a free-standing (001) film of 6 cation layers cut from monoclinic (P21/c) Hf0.5Zr0.5O2 (Hf and Zr in alternate planes, 2×1 cell, bare, doped with 2 Nd for Hf and 1 O vacancy per 53 Å² cell, dopants in the middle layers) was studied in one-shot HSE06 on r2SCAN+rVV10 orbitals and geometries (remark: not checked against measurements), where its Nd doping energy relative to hexagonal Nd$_2$O$_3$ as reactant and monoclinic HfO$_2$ as product equals 0.367 eV per Nd.